scalar-relativistic r2SCAN predicts that an isolated pair of neutral Mg atoms (lowest electronic state found, spin-unrestricted) has an excess of α over β electrons at an interatomic distance of 0.1 Å of 0.00, an excess of α over β electrons at an interatomic distance of 0.125 Å of 0.00, an excess of α over β electrons at an interatomic distance of 0.15 Å of 0.00, an excess of α over β electrons at an interatomic distance of 0.2 Å of 0.00, an excess of α over β electrons at an interatomic distance of 0.25 Å of 0.00 and an excess of α over β electrons at an interatomic distance of 0.3 Å of 0.00.
scalar-relativistic r2SCAN gives an isolated Ne⁰–Ir⁰ atom pair (lowest-energy state found, separate α and β spatial orbitals) (remark: spin-contaminated, so the true ground state's may differ) an excess of α over β electrons at an interatomic distance of 0.9 Å of 1.
scalar-relativistic ωB97M-V predicts that an isolated pair of neutral N and Y atoms (lowest electronic state found, spin-unrestricted) (remark: unlike r2SCAN's) has an excess of α over β electrons at an interatomic distance of 0.8 Å of 0.00.
scalar-relativistic r2SCAN predicts that an isolated Cr⁰–Sr⁰ atom pair (lowest-energy state found, separate α and β spatial orbitals) has an excess of α over β electrons at an interatomic distance of 0.6 Å of 0.00, an excess of α over β electrons at an interatomic distance of 0.7 Å of 0.00, an excess of α over β electrons at an interatomic distance of 0.8 Å of 0.00, an excess of α over β electrons at an interatomic distance of 0.9 Å of 0.00, an excess of α over β electrons at an interatomic distance of 1 Å of 2 and an excess of α over β electrons at an interatomic distance of 1.1 Å of 2.
scalar-relativistic r2SCAN predicts that an isolated Ti⁰–Hf⁰ atom pair (lowest-energy state found, separate α and β spatial orbitals) has an excess of α over β electrons at an interatomic distance of 0.7 Å of 0.00, an excess of α over β electrons at an interatomic distance of 0.8 Å of 2, an excess of α over β electrons at an interatomic distance of 0.9 Å of 2, an excess of α over β electrons at an interatomic distance of 1 Å of 2, an excess of α over β electrons at an interatomic distance of 1.1 Å of 2 and an excess of α over β electrons at an interatomic distance of 1.2 Å of 2.
scalar-relativistic r2SCAN gives an isolated Cr⁰–Au⁰ atom pair (lowest-energy state found, separate α and β spatial orbitals) an excess of α over β electrons at an interatomic distance of 2.2 Å of 5.
scalar-relativistic PBE0 predicts that an isolated O⁰–Ar⁰ atom pair (lowest-energy state found, separate α and β spatial orbitals) (remark: unlike r2SCAN's) has an excess of α over β electrons at an interatomic distance of 0.2 Å of 0.00, an excess of α over β electrons at an interatomic distance of 0.25 Å of 0.00, an excess of α over β electrons at an interatomic distance of 0.3 Å of 0.00 and an excess of α over β electrons at an interatomic distance of 0.35 Å of 0.00.
scalar-relativistic r2SCAN gives an isolated pair of neutral He and Kr atoms (lowest electronic state found, spin-unrestricted) an excess of α over β electrons at an interatomic distance of 1.6 Å of 0.00, an excess of α over β electrons at an interatomic distance of 1.8 Å of 0.00, an excess of α over β electrons at an interatomic distance of 2 Å of 0.00, an excess of α over β electrons at an interatomic distance of 2.2 Å of 0.00, an excess of α over β electrons at an interatomic distance of 2.4 Å of 0.00 and an excess of α over β electrons at an interatomic distance of 2.6 Å of 0.00.
scalar-relativistic LDA predicts that an isolated S⁰–As⁰ atom pair (lowest-energy state found, separate α and β spatial orbitals) (remark: unlike r2SCAN's) has an excess of α over β electrons at an interatomic distance of 0.4 Å of 1 and an excess of α over β electrons at an interatomic distance of 0.6 Å of 1.
scalar-relativistic MP2 predicts that an isolated pair of neutral V atoms (lowest electronic state found, spin-unrestricted) (remark: unlike r2SCAN's) has an excess of α over β electrons at an interatomic distance of 1.5 Å of 0.00 and an excess of α over β electrons at an interatomic distance of 1.6 Å of 0.00.
scalar-relativistic ωB97M-V predicts that an isolated Ne⁰–Pt⁰ atom pair (lowest-energy state found, separate α and β spatial orbitals) (remark: unlike r2SCAN's) has an excess of α over β electrons at an interatomic distance of 2 Å of 0.00.
scalar-relativistic PBE0 gives an isolated Se⁰–Sr⁰ atom pair (lowest-energy state found, separate α and β spatial orbitals) (remark: unlike r2SCAN's) an excess of α over β electrons at an interatomic distance of 1.3 Å of 0.00.